Q: What does PBEsol+DMFT give for MnPb4 (Fmmm) (remark: not the ground state)?
A: The largest lasting moment of a d shell in the paramagnet is 3.522 μB and the largest instantaneous moment of a d shell is 3.657 μB.

Task: estimate the PBEsol+DMFT result for Pd3Cu5Co (Imm2).
Answer: largest lasting moment of a d shell in the paramagnet 1.759 μB and largest instantaneous moment of a d shell 1.901 μB

Q: What does PBEsol+DMFT give for Sr8NbRuO12 (R-3)?
A: The largest lasting moment of a d shell in the paramagnet is 0.918 μB and the largest instantaneous moment of a d shell is 1.383 μB.

Q: What does PBEsol+DMFT give for Nb2PdO6 (C2/m)?
A: The largest lasting moment of a d shell in the paramagnet is 1.653 μB and the largest instantaneous moment of a d shell is 1.754 μB.